Relaxed structures from a DFT study of an O vacancy holding one H in amorphous Ga-Sn-Zn oxide (Ga:Sn:Zn = 1:2:4)

They can include metastable forms and reference structures, such as a clean host or a free molecule. Learned potentials proposed many of the starting structures, and made any amorphous part.

A periodic cell (Ga10O95Sn20Zn40), relaxed in r2SCAN:
165
Lattice="12.7073 0 0 0 12.7073 0 0 0 12.7073" pbc="T T T"
O 9.371 3.446 0.025
O 7.468 1.395 0.287
O 10.635 5.892 0.338
O 9.642 11.335 0.255
O 3.016 12.299 0.346
Sn 1.16 3.254 0.406
Zn 4.355 2.892 0.61
O 5.953 4.044 0.627
Ga 3.341 8.483 0.624
O 9.779 8.476 0.569
Sn 8.778 6.532 0.724
Sn 8.232 9.839 0.737
O 7.194 7.896 0.97
O 6.595 10.959 1.005
Zn 10.613 2.194 1.184
Zn 0.275 8.734 1.22
O 1.895 9.772 1.247
Sn 7.804 3.14 1.293
O 0.95 5.023 1.324
O 3.661 6.711 1.37
Ga 11.183 11.582 1.394
O 4.958 1.075 1.545
O 12.431 2.494 1.662
O 2.565 2.517 1.835
Zn 11.864 5.527 1.81
O 8.2 5.003 1.919
Sn 3.067 0.525 2.172
O 11.773 10.08 2.176
O 12.122 7.423 2.289
Zn 5.349 10.369 2.261
O 10.927 0.313 2.44
O 3.926 9.046 2.442
Zn 5.569 4.675 2.513
Zn 2.186 5.929 2.47
O 9.275 2.437 2.564
Sn 10.511 8.612 2.708
O 8.949 9.946 2.667
O 1.219 12.679 2.712
O 9.141 7.121 2.839
Ga 2.557 10.294 2.915
O 6.571 3.011 3.011
Zn 7.32 7.806 2.961
Ga 12.627 1.236 3.058
Zn 4.49 7.263 3.099
O 3.916 11.594 3.142
O 7.677 0.037 3.204
Sn 5.963 1.164 3.267
O 3.715 4.75 3.263
O 6.167 6.275 3.462
Zn 9.365 5.251 3.568
O 6.41 9.389 3.607
O 11.326 5.065 3.713
Sn 9.419 0.913 3.89
O 3.864 1.52 3.893
Sn 2.768 3.186 3.913
Zn 7.981 10.932 3.991
O 1.537 6.612 4.131
O 0.88 2.539 4.243
O 1.61 9.93 4.397
Zn 12.333 6.785 4.474
O 11.292 1.522 4.593
O 11.057 8.328 4.613
Zn 11.772 3.473 4.694
Zn 2.284 8.138 4.914
O 4.253 7.784 4.997
O 5.848 0.529 5.188
O 8.373 5.004 5.189
Ga 6.737 5.76 5.185
O 9.611 11.995 5.221
O 8.44 1.986 5.33
Zn 4.232 12.144 5.272
Sn 5.868 9.11 5.496
O 2.389 12.517 5.631
O 7.533 10.287 5.763
Zn 1.59 1.52 5.978
O 2.707 3.2 5.995
O 5.361 4.913 6.021
O 6.898 7.463 6.012
Zn 11.14 9.508 5.967
Zn 11.347 0.219 6.193
Zn 4.07 6.324 6.244
O 4.529 10.39 6.16
Sn 1.591 10.811 6.27
Zn 9.014 3.654 6.378
O 10.973 3.892 6.502
O 12.283 11.05 6.533
Sn 6.979 1.475 6.582
O 12.467 6.78 6.589
O 2.135 8.899 6.743
Zn 4.294 3.597 7.026
O 0.077 1.286 7.123
Sn 8.684 11.24 7.076
Ga 11.411 5.495 7.356
O 2.634 5.78 7.447
Zn 1.314 7.313 7.569
O 10.158 9.823 7.583
O 5.586 2.357 7.663
Zn 1.784 4.051 7.715
O 7.26 12.601 7.671
Zn 3.82 9.119 7.83
O 8.136 2.684 7.872
Zn 6.68 7.005 7.886
O 10.161 12.507 7.85
Zn 11.85 2.702 8.013
O 4.775 7.369 7.952
O 10.091 6.522 8.09
O 1.802 11.405 8.132
O 12.66 4.532 8.459
O 7.38 5.274 8.574
O 7.651 10.387 8.62
Ga 6.542 3.635 8.748
Sn 11.573 11.07 8.666
Zn 1.349 0.727 8.773
Zn 9.175 1.235 8.915
O 2.093 2.568 8.862
Zn 11.245 7.859 8.872
O 4.591 4.361 8.959
Zn 6.094 11.488 9.024
O 12.518 9.273 9.087
O 4.485 10.386 9.089
O 2.417 7.853 9.214
Sn 3.731 6.221 9.286
O 10.716 2.278 9.449
O 7.582 7.751 9.376
Ga 2.894 11.104 9.592
O 12.531 12.475 9.675
Sn 8.804 6.16 9.755
Sn 8.647 9.365 9.943
O 2.868 0.155 9.989
Ga 0.387 5.075 10.211
O 2.235 5.193 10.227
O 10.186 10.692 10.181
Zn 3.242 3.322 10.252
O 10.247 4.956 10.267
O 12.55 6.83 10.294
O 9.933 7.856 10.44
O 8.195 0.712 10.464
O 6.703 3.231 10.548
Sn 1.117 8.473 10.64
O 5.704 12.233 10.81
O 1.97 10.265 10.951
O 4.833 6.292 11.085
Sn 10.558 3.256 11.165
Sn 6.443 1.335 11.257
Zn 12.438 0.574 11.409
O 4.465 1.959 11.514
O 12.517 3.886 11.531
Zn 6.167 4.867 11.541
O 7.487 9.601 11.538
Ga 3.03 0.776 11.64
O 7.763 6.131 11.647
Zn 11.233 7.237 11.846
Zn 11.163 10.337 11.757
Zn 6.132 7.775 11.868
O 1.358 1.579 11.968
Zn 5.643 10.739 11.972
Zn 9.109 0.317 12.1
O 10.805 1.384 12.072
O 12.354 8.862 12.054
O 2.119 7.589 12.176
O 2.957 3.926 12.319
Zn 3.081 5.86 12.268
O 4.737 9.089 12.307
Zn 1.489 11.16 12.622
O 12.347 11.708 12.639

A periodic cell (Ga10HO94Sn20Zn40, charge +1), relaxed in r2SCAN:
165
Lattice="12.7073 0 0 0 12.7073 0 0 0 12.7073" pbc="T T T"
O 9.389 3.494 0.026
O 3.099 4.035 0.144
O 7.441 1.416 0.261
O 2.974 12.219 0.303
Sn 1.204 3.429 0.404
O 10.795 5.968 0.384
O 4.7 9.546 0.438
O 9.621 11.591 0.547
Zn 4.551 2.875 0.564
O 6.056 4.117 0.64
O 10.116 8.907 0.588
Sn 8.887 6.305 0.73
Ga 3.207 8.608 0.702
Zn 0.603 7.622 0.78
O 7.482 7.825 0.837
Sn 8.369 9.921 0.774
O 6.812 11.085 1.043
O 1.015 5.365 1.219
Zn 10.677 2.216 1.261
Sn 7.804 3.104 1.31
O 4.863 1.167 1.421
O 1.769 9.634 1.413
Ga 11.263 11.782 1.378
O 12.384 3.013 1.67
O 3.545 7.179 1.822
O 2.071 2.137 1.995
O 8.296 4.915 2.026
Zn 11.901 5.422 1.972
Zn 5.41 10.364 2.134
Sn 3.184 0.282 2.158
O 11.424 0.602 2.316
O 12.287 7.461 2.344
O 11.817 10.406 2.502
O 9.293 2.445 2.565
Sn 10.689 8.649 2.644
Ga 0.326 1.429 2.68
Zn 5.594 4.56 2.664
Zn 2.213 5.963 2.663
O 9.367 7.072 2.687
O 1.325 12.37 2.696
O 8.82 9.678 2.788
Ga 0.936 10.523 2.837
O 6.492 2.816 2.909
Zn 7.555 7.847 2.878
O 3.643 4.589 3.135
O 7.767 0.074 3.242
Sn 5.873 0.931 3.24
Zn 4.783 7.381 3.196
O 4.592 11.803 3.156
O 6.327 6.213 3.432
O 6.05 9.021 3.421
Zn 9.452 5.306 3.66
O 3.798 1.428 3.824
O 11.402 5.036 3.846
Sn 2.694 3.055 3.861
Zn 8.412 11.073 4.075
Sn 9.081 1.318 4.181
O 0.774 2.371 4.291
O 1.532 6.536 4.366
O 1.445 9.914 4.454
Zn 12.334 6.838 4.61
O 11.124 8.393 4.6
Zn 11.685 3.35 4.775
Zn 2.293 8.201 4.85
H 10.098 11.081 4.752
O 10.898 1.543 4.934
O 4.231 7.824 5.014
O 5.793 0.567 5.24
Ga 6.836 5.798 5.194
O 7.952 2.554 5.259
O 8.54 5.249 5.324
Zn 4.302 12.049 5.337
Sn 5.919 9.12 5.437
O 2.423 12.394 5.606
Zn 10.9 9.924 5.655
O 7.589 10.259 5.654
O 8.672 0.076 5.834
O 2.757 3.107 5.915
O 5.37 4.948 5.872
Zn 1.636 1.381 5.987
O 6.903 7.492 6.049
Zn 4.087 6.334 6.234
O 4.654 10.351 6.284
Sn 1.515 10.773 6.336
Zn 11.307 0.323 6.39
Zn 8.955 3.793 6.52
Sn 7.078 1.317 6.609
O 10.961 3.878 6.604
O 12.237 11.151 6.613
Zn 4.485 3.487 6.738
O 12.39 6.896 6.794
O 2.179 8.896 6.753
O 0.139 1.298 7.173
Sn 8.516 11.228 7.201
Ga 11.477 5.435 7.462
O 2.693 5.716 7.469
Zn 1.409 7.257 7.542
O 5.675 2.347 7.625
Zn 1.901 3.944 7.564
O 10.131 9.773 7.573
Zn 3.883 9.106 7.82
O 8.231 2.562 7.93
Zn 6.741 7.029 7.925
O 4.832 7.334 7.948
O 7.035 12.502 7.885
Zn 11.869 2.685 8.04
O 10.052 6.442 8.031
O 10.128 12.399 7.975
Zn 11.141 8.051 8.176
O 1.86 11.396 8.165
O 0.117 4.434 8.405
O 7.51 5.223 8.475
O 2.224 2.476 8.731
Ga 6.645 3.582 8.694
O 7.586 10.2 8.657
Zn 1.367 0.672 8.78
Sn 11.538 11.028 8.756
O 4.769 4.375 8.891
Zn 9.253 1.219 9.013
O 12.5 9.215 9.01
Zn 5.997 11.393 9.088
O 2.517 7.763 9.222
O 4.462 10.258 9.24
Sn 3.844 6.159 9.275
O 10.765 2.319 9.514
O 7.483 7.657 9.596
Sn 8.886 6.107 9.705
Ga 2.893 11.066 9.656
O 12.534 12.462 9.696
Zn 3.593 3.091 9.894
Sn 8.704 9.312 9.988
O 2.804 0.107 10.086
Ga 0.683 4.93 10.117
O 0.079 6.644 10.123
O 10.248 10.584 10.35
O 2.523 4.987 10.361
O 10.406 5.039 10.367
O 9.96 7.785 10.363
O 8.248 0.634 10.517
O 6.742 3.193 10.511
Sn 1.096 8.388 10.487
O 5.663 12.227 10.864
O 1.992 10.117 10.963
O 4.964 6.353 11.129
Sn 6.476 1.304 11.206
Sn 10.671 3.284 11.233
O 4.433 2.016 11.393
Zn 11.32 6.811 11.439
Zn 12.478 0.498 11.452
O 12.644 3.942 11.506
Zn 6.236 4.81 11.527
O 7.91 5.952 11.627
Zn 6.604 7.634 11.61
O 7.51 9.586 11.577
Ga 2.989 0.824 11.699
O 1.35 1.656 12.045
O 12.447 8.508 11.972
Zn 11.193 9.972 11.951
O 10.9 1.423 12.139
Zn 5.739 10.828 12.114
Zn 9.129 0.409 12.197
Zn 3.227 5.834 12.227
O 2.229 7.538 12.207
Zn 1.514 10.963 12.631
O 12.368 11.53 12.603

A periodic cell (Ga10HO94Sn20Zn40, charge +1), relaxed in HSE06:
165
Lattice="12.7073 0 0 0 12.7073 0 0 0 12.7073" pbc="T T T"
O 9.391 3.478 0.031
O 3.086 4.011 0.118
O 7.437 1.42 0.248
O 2.968 12.235 0.312
Sn 1.2 3.404 0.4
O 10.77 5.982 0.38
Zn 4.552 2.865 0.545
O 4.678 9.586 0.47
O 9.628 11.574 0.525
O 6.061 4.101 0.634
O 10.132 8.926 0.596
Sn 8.871 6.278 0.724
Ga 3.223 8.601 0.709
Zn 0.598 7.849 0.809
O 7.505 7.817 0.825
Sn 8.384 9.906 0.769
O 6.837 11.058 1.054
Zn 10.667 2.188 1.265
Sn 7.799 3.093 1.306
O 1.028 5.275 1.268
O 4.865 1.168 1.443
O 1.75 9.626 1.413
Ga 11.258 11.765 1.378
O 12.392 2.932 1.638
Zn 11.921 5.477 1.948
O 3.535 7.207 1.861
O 2.079 2.114 1.98
O 8.299 4.899 2.019
Sn 3.193 0.281 2.16
Zn 5.428 10.376 2.156
O 11.417 0.566 2.33
O 12.277 7.479 2.319
O 11.821 10.39 2.495
O 9.264 2.398 2.55
Sn 10.675 8.644 2.641
Ga 0.321 1.399 2.657
Zn 5.591 4.554 2.653
Zn 2.206 5.962 2.666
O 9.364 7.069 2.67
O 1.341 12.362 2.693
O 8.825 9.676 2.781
Ga 0.931 10.529 2.85
O 6.492 2.811 2.905
Zn 7.551 7.843 2.858
O 3.633 4.568 3.14
Zn 4.786 7.377 3.228
O 4.6 11.821 3.168
O 7.73 0.078 3.278
Sn 5.856 0.947 3.259
O 6.328 6.207 3.43
O 6.058 9.018 3.438
Zn 9.462 5.319 3.657
O 3.781 1.434 3.817
Sn 2.66 3.039 3.814
O 11.407 5.039 3.825
Zn 8.405 11.068 4.074
Sn 9.05 1.323 4.191
O 0.765 2.355 4.26
O 1.525 6.571 4.36
O 1.447 9.928 4.462
Zn 12.33 6.836 4.618
O 11.119 8.396 4.584
Zn 11.677 3.352 4.766
H 10.103 11.124 4.752
O 10.86 1.553 4.933
Zn 2.314 8.216 4.857
O 4.249 7.82 5.046
Ga 6.851 5.8 5.184
O 5.756 0.637 5.261
O 7.941 2.553 5.273
O 8.544 5.242 5.318
Sn 5.942 9.109 5.441
Zn 4.312 12.045 5.351
Zn 10.896 9.93 5.64
O 2.428 12.383 5.625
O 7.607 10.245 5.665
O 8.646 0.079 5.839
O 2.743 3.107 5.863
O 5.398 4.945 5.879
Zn 1.627 1.376 5.962
O 6.897 7.481 6.058
Zn 4.126 6.329 6.277
O 4.69 10.34 6.275
Sn 1.511 10.773 6.343
Zn 11.306 0.327 6.381
Zn 4.532 3.376 6.512
Zn 8.961 3.792 6.528
Sn 7.08 1.323 6.628
O 10.971 3.888 6.609
O 12.244 11.149 6.612
O 12.398 6.891 6.805
O 2.184 8.908 6.758
O 0.137 1.306 7.162
Sn 8.513 11.237 7.202
Ga 11.49 5.433 7.477
O 2.721 5.712 7.493
Zn 1.43 7.248 7.539
O 5.67 2.391 7.602
Zn 1.945 3.942 7.573
O 10.135 9.785 7.552
Zn 3.899 9.108 7.812
O 8.214 2.556 7.932
Zn 6.741 7.008 7.938
O 7.016 12.493 7.867
O 4.836 7.332 7.985
O 10.12 12.396 7.963
Zn 11.884 2.695 8.051
O 10.071 6.438 8.056
Zn 11.147 8.059 8.148
O 1.868 11.392 8.16
O 0.134 4.441 8.412
O 7.535 5.221 8.486
O 2.252 2.46 8.715
Ga 6.622 3.607 8.701
O 7.609 10.212 8.664
Sn 11.526 11.025 8.737
Zn 1.371 0.658 8.773
Zn 9.256 1.231 9.021
O 4.817 4.416 9.026
O 12.495 9.226 9.004
Zn 6.002 11.39 9.102
O 2.508 7.754 9.236
O 4.456 10.266 9.231
Sn 3.844 6.167 9.308
O 10.761 2.342 9.52
O 7.493 7.657 9.598
Sn 8.895 6.11 9.716
Ga 2.888 11.059 9.655
O 12.515 12.452 9.678
Zn 3.612 3.09 9.879
Sn 8.698 9.309 9.993
O 2.791 0.089 10.098
Ga 0.669 4.941 10.13
O 0.073 6.653 10.147
O 10.238 10.576 10.318
O 2.503 5.007 10.362
O 10.389 5.034 10.387
O 9.938 7.789 10.379
O 8.241 0.624 10.509
O 6.751 3.168 10.506
Sn 1.087 8.393 10.477
O 5.681 12.226 10.876
O 1.992 10.107 10.958
Sn 6.485 1.299 11.201
Sn 10.671 3.288 11.243
O 4.943 6.378 11.159
Zn 12.467 0.497 11.439
O 4.443 1.992 11.39
O 12.638 3.937 11.51
Zn 6.212 4.799 11.508
Zn 11.314 6.845 11.455
O 7.901 5.94 11.625
Zn 6.609 7.616 11.598
O 7.522 9.579 11.582
Ga 2.987 0.824 11.695
O 12.435 8.553 11.939
Zn 11.177 10.012 11.934
O 1.35 1.655 12.026
O 10.889 1.423 12.126
Zn 5.758 10.831 12.133
Zn 9.127 0.406 12.188
Zn 3.172 5.826 12.226
O 2.21 7.556 12.234
Zn 1.522 10.971 12.621
O 12.373 11.54 12.608

A periodic cell (Ga10HO94Sn20Zn40, charge +1), relaxed in r2SCAN:
165
Lattice="12.7073 0 0 0 12.7073 0 0 0 12.7073" pbc="T T T"
O 9.405 3.46 0.035
O 3.045 4.038 0.092
O 12.389 11.704 0.058
O 9.737 11.258 0.216
O 7.478 1.458 0.33
O 3.073 12.237 0.27
Sn 1.176 3.346 0.439
O 10.793 5.932 0.366
O 4.671 9.618 0.454
Zn 4.497 2.907 0.55
O 9.94 8.562 0.596
O 6.004 4.125 0.658
Sn 8.939 6.544 0.72
Ga 3.204 8.633 0.681
Sn 8.318 9.825 0.728
Zn 0.523 8.028 0.805
O 7.338 7.891 0.894
O 6.849 11.107 1.004
Zn 10.582 2.287 1.239
Sn 7.808 3.218 1.312
O 4.946 1.239 1.438
O 0.965 5.159 1.361
O 1.726 9.651 1.391
Ga 11.126 11.852 1.464
O 12.383 2.674 1.641
O 3.494 7.186 1.792
O 8.185 5.094 1.873
O 9.999 0.48 1.987
O 2.145 2.122 2.007
Zn 11.881 5.554 1.965
Sn 3.3 0.299 2.132
Zn 5.471 10.392 2.141
O 12.264 7.53 2.311
O 11.776 10.437 2.511
Zn 5.565 4.574 2.637
O 9.328 2.903 2.747
Zn 2.154 5.965 2.655
Sn 10.627 8.646 2.685
O 8.9 9.799 2.725
O 1.55 12.297 2.725
H 12.056 0.235 2.772
Ga 0.443 1.344 2.754
O 9.316 7.075 2.812
Ga 0.924 10.551 2.844
Zn 7.469 7.708 2.913
O 6.573 2.899 3.003
O 3.645 4.638 3.148
Zn 4.721 7.354 3.183
O 4.706 11.859 3.182
Sn 5.892 1.035 3.303
O 7.679 0.09 3.382
O 6.029 8.991 3.406
Zn 9.374 5.065 3.532
O 6.252 6.184 3.494
Sn 9.322 1.193 3.803
O 3.857 1.474 3.833
O 11.374 5.077 3.822
Sn 2.74 3.091 3.893
Zn 8.263 11.036 4.01
O 0.852 2.409 4.298
O 1.469 6.549 4.352
O 1.414 9.911 4.46
O 11.123 8.452 4.619
O 11.058 1.498 4.724
Zn 11.717 3.364 4.685
Zn 12.269 6.814 4.672
Zn 2.247 8.188 4.859
O 4.193 7.785 5.01
O 8.422 4.946 5.217
Ga 6.806 5.725 5.231
O 5.761 0.672 5.317
O 9.743 11.601 5.314
Zn 4.325 12.062 5.311
Sn 5.859 9.074 5.422
O 8.428 1.939 5.452
O 7.46 10.285 5.616
O 2.456 12.429 5.627
Zn 11.005 9.975 5.655
Zn 1.647 1.415 6.01
O 2.756 3.14 5.958
O 5.352 4.903 5.97
O 6.9 7.454 6.025
Zn 11.297 0.276 6.229
O 4.585 10.337 6.228
Zn 4.066 6.314 6.253
Sn 1.582 10.784 6.331
Zn 9.051 3.61 6.444
O 11.015 3.842 6.552
O 12.303 11.151 6.601
Sn 6.969 1.429 6.688
O 12.373 6.871 6.806
O 2.185 8.891 6.753
Zn 4.398 3.522 6.928
Sn 8.655 11.128 7.063
O 0.125 1.248 7.15
Ga 11.447 5.404 7.458
O 2.658 5.747 7.498
Zn 1.837 3.984 7.596
Zn 1.377 7.297 7.567
O 10.194 9.736 7.56
O 7.261 12.499 7.707
O 5.591 2.327 7.793
Zn 3.884 9.131 7.831
Zn 6.718 7.045 7.917
O 10.126 12.45 7.88
O 8.147 2.642 7.953
Zn 11.888 2.642 8.022
O 10.019 6.412 8
O 4.808 7.353 7.951
Zn 11.127 8.027 8.234
O 1.875 11.374 8.181
O 0.067 4.449 8.457
O 7.436 5.277 8.547
O 7.639 10.232 8.572
O 2.199 2.503 8.742
Sn 11.575 11.062 8.685
Zn 1.374 0.67 8.775
Ga 6.612 3.639 8.778
O 4.719 4.404 8.933
Zn 9.227 1.174 8.994
O 12.527 9.233 8.978
Zn 6.127 11.428 9.059
O 2.498 7.819 9.248
O 4.531 10.321 9.199
Sn 3.806 6.205 9.301
O 10.695 2.356 9.44
O 7.504 7.705 9.544
Sn 8.88 6.127 9.704
Ga 2.947 11.087 9.656
O 12.55 12.455 9.711
Sn 8.716 9.342 9.94
O 2.86 0.137 10.038
Zn 3.521 3.142 9.957
Ga 0.611 4.97 10.177
O 0.056 6.703 10.226
O 10.243 10.642 10.22
O 9.997 7.821 10.282
O 2.466 5.039 10.37
O 10.383 5.047 10.374
Sn 1.065 8.473 10.494
O 8.267 0.686 10.565
O 6.757 3.265 10.591
O 5.73 12.268 10.821
O 2.023 10.178 10.993
O 4.923 6.407 11.145
Sn 10.64 3.27 11.193
Sn 6.51 1.358 11.265
O 4.455 2.039 11.398
Zn 12.485 0.542 11.458
O 12.616 3.906 11.53
Zn 11.293 6.931 11.51
Zn 6.561 7.678 11.55
O 7.479 9.561 11.517
Zn 6.245 4.902 11.59
O 7.916 6.072 11.635
Ga 3.029 0.829 11.661
O 12.356 8.734 11.935
Zn 11.16 10.234 11.893
O 1.391 1.642 12.005
O 10.878 1.417 12.076
Zn 5.719 10.879 12.1
Zn 3.107 5.862 12.247
O 2.128 7.594 12.235
Zn 9.142 0.365 12.291
Zn 1.519 11.073 12.65

A periodic cell (Ga10HO94Sn20Zn40, charge +1), relaxed in HSE06:
165
Lattice="12.7073 0 0 0 12.7073 0 0 0 12.7073" pbc="T T T"
O 9.404 3.446 0.026
O 3.026 4.036 0.094
O 12.391 11.712 0.073
O 9.733 11.262 0.215
O 7.475 1.475 0.312
O 3.073 12.255 0.272
O 10.776 5.945 0.364
Zn 4.497 2.913 0.535
Sn 1.174 3.326 0.45
O 4.652 9.627 0.463
O 9.938 8.564 0.601
O 6.01 4.121 0.652
Sn 8.934 6.55 0.717
Ga 3.202 8.625 0.696
Sn 8.33 9.819 0.727
Zn 0.518 8.074 0.81
O 7.353 7.894 0.888
O 6.86 11.082 1.003
Zn 10.578 2.266 1.229
Sn 7.808 3.223 1.299
O 4.947 1.247 1.447
O 0.954 5.103 1.408
O 1.728 9.656 1.399
Ga 11.114 11.831 1.467
O 12.394 2.598 1.612
O 3.482 7.203 1.827
O 8.194 5.094 1.857
O 10.038 0.471 2.023
O 2.152 2.113 2.012
Zn 11.878 5.57 1.959
Sn 3.31 0.307 2.127
Zn 5.472 10.39 2.141
O 12.246 7.537 2.294
O 11.782 10.428 2.503
Zn 5.562 4.561 2.644
O 9.314 2.893 2.719
Zn 2.154 5.953 2.667
Sn 10.621 8.644 2.682
O 8.922 9.816 2.714
O 1.567 12.293 2.697
Ga 0.444 1.314 2.764
O 9.309 7.085 2.801
Ga 0.923 10.562 2.849
H 12.065 0.209 2.932
Zn 7.458 7.699 2.894
O 6.575 2.887 2.981
O 3.636 4.612 3.157
Zn 4.722 7.357 3.204
O 4.711 11.871 3.169
Sn 5.894 1.034 3.3
O 7.684 0.098 3.389
O 6.039 8.993 3.413
Zn 9.37 5.089 3.53
O 6.25 6.179 3.49
Sn 9.309 1.216 3.796
O 3.859 1.469 3.827
O 11.365 5.077 3.818
Sn 2.734 3.068 3.884
Zn 8.284 11.039 4.02
O 0.854 2.41 4.29
O 1.464 6.586 4.348
O 1.408 9.937 4.469
O 11.121 8.459 4.606
Zn 11.719 3.368 4.69
Zn 12.267 6.818 4.671
O 11.006 1.523 4.759
Zn 2.257 8.216 4.856
O 4.203 7.805 5.022
O 8.42 4.958 5.213
Ga 6.809 5.735 5.226
O 5.759 0.681 5.304
O 9.744 11.592 5.34
Zn 4.323 12.061 5.308
O 8.386 1.961 5.423
Sn 5.881 9.076 5.417
O 7.487 10.262 5.624
O 2.454 12.422 5.644
Zn 10.996 9.971 5.662
O 2.756 3.143 5.939
Zn 1.646 1.419 6.015
O 5.36 4.921 5.968
O 6.887 7.454 6.032
Zn 11.286 0.27 6.234
O 4.624 10.334 6.222
Zn 4.081 6.331 6.264
Sn 1.569 10.791 6.341
Zn 9.053 3.606 6.425
O 11.017 3.855 6.561
O 12.302 11.139 6.619
Sn 6.97 1.421 6.676
O 12.371 6.872 6.821
O 2.189 8.912 6.755
Zn 4.407 3.524 6.892
O 0.116 1.25 7.148
Sn 8.66 11.123 7.072
Ga 11.451 5.406 7.471
O 2.663 5.752 7.495
Zn 1.84 3.991 7.596
Zn 1.385 7.307 7.565
O 10.194 9.735 7.569
O 7.256 12.488 7.67
O 5.603 2.339 7.76
Zn 3.901 9.144 7.817
O 8.142 2.632 7.934
Zn 6.711 7.031 7.928
O 10.12 12.434 7.892
Zn 11.886 2.649 8.026
O 10.025 6.405 8.019
O 4.804 7.355 7.971
Zn 11.127 8.029 8.235
O 1.881 11.373 8.18
O 0.071 4.453 8.467
O 7.44 5.274 8.574
O 7.66 10.253 8.593
O 2.208 2.489 8.713
Sn 11.568 11.054 8.688
Zn 1.368 0.655 8.774
Ga 6.616 3.633 8.764
O 4.716 4.407 8.915
Zn 9.232 1.185 8.994
O 12.526 9.235 8.993
Zn 6.128 11.432 9.062
O 4.523 10.334 9.194
Sn 3.797 6.195 9.293
O 2.486 7.8 9.26
O 10.691 2.374 9.448
O 7.518 7.71 9.539
Sn 8.885 6.133 9.708
Ga 2.939 11.084 9.659
O 12.537 12.44 9.711
Zn 3.534 3.125 9.923
Sn 8.72 9.342 9.946
O 2.85 0.128 10.047
Ga 0.608 4.969 10.188
O 10.245 10.627 10.216
O 0.063 6.7 10.255
O 9.988 7.823 10.281
O 2.464 5.033 10.355
O 10.364 5.044 10.385
O 8.248 0.689 10.549
Sn 1.066 8.468 10.499
O 6.732 3.248 10.572
O 5.741 12.273 10.831
O 2.018 10.169 10.991
O 4.917 6.395 11.123
Sn 10.644 3.278 11.197
Sn 6.508 1.359 11.263
O 4.454 2.031 11.391
Zn 12.482 0.543 11.462
O 12.613 3.903 11.539
Zn 11.286 6.948 11.512
Zn 6.573 7.671 11.523
O 7.497 9.552 11.519
Zn 6.252 4.895 11.578
O 7.917 6.079 11.633
Ga 3.026 0.834 11.659
O 12.36 8.743 11.928
Zn 11.171 10.251 11.887
O 1.393 1.649 11.996
O 10.866 1.419 12.056
Zn 5.725 10.878 12.11
Zn 3.1 5.853 12.216
O 2.132 7.594 12.246
Zn 9.143 0.362 12.254
Zn 1.53 11.073 12.655
